Calculated properties

Formula & System & Theory & Remark & Result \\
\hline
w-AlN(0001) parallel-plate capacitor (CoAl(110) plates, shorted, V = 0) & 8 cation layers, CsCl-type CoAl pseudomorphic to the film, single ferroelectric domain, abrupt junctions & LDA on r²SCAN+rVV10 geometries & not checked against measurements & out-of-plane internal field E$_{int}$ in the film (positive if parallel to the polarization) 2.5 MV/cm \\
one In atom on a free-standing octahedral (1T) HfS$_{2}$ monolayer missing one S atom from its upper face & where the adatom comes to rest after approaching the upper face & r²SCAN+rVV10 & - & Bader charge of In 0.31 e; closest In–S distance 3.02 Å; closest In–Hf distance 3.54 Å \\